Computed values

Br4ICl3 (Imm2) was studied in rev-vdW-DF2, where its average electron effective mass equals 1.34 m0.
Within SG4, Ti4Au4Al3In (Imm2, No. 44) is found to have a calculated energy band gap of 0.00 eV.
Within HSE, Sc4BiSb2 (I-42d, No. 122) is found to have an electronic density of states near the Fermi level (within about 0.4 eV) of 0.841 states/eV per atom.
A neutral N monovacancy (VN) (site 1 of 5) in Ga6Al2N5As3 (P1, No. 1) (32-atom supercell) was studied in HSE, where its electronic density of states near the Fermi level (within about 0.4 eV) equals 0.080 states/eV per atom.
Within DFT-LDA, a Mn atom occupying a Cr lattice site (MnCr) in MgCrIn5 (P4/mmm, No. 123) (sublattice concentration 1/4) is found to have an electronic density of states near the Fermi level (within about 0.4 eV) of 0.482 states/eV per atom, an electron spin polarization in an energy window around E_F of 4.70 %, a net magnetic moment of the simulation cell (spin only) of 0.199 Bohr magnetons and a highest spin moment of any atom of 3.286 Bohr magnetons.
V4O2HF7 (P1, No. 1) was studied in GGA-PBEsol, where its calculated energy band gap equals 0.63 eV.
V3Cr4 (R-3) was studied in r2SCAN+rVV10, where its electronic density of states near the Fermi level (within about 0.4 eV) equals 0.842 states/eV per atom.
CsLuTe2 (P63/mmc) was studied in HSE, where its calculated maximum gap around the Fermi energy equals 2.055 eV and its calculated energy separation between the highest filled and lowest empty states equals 2.055 eV.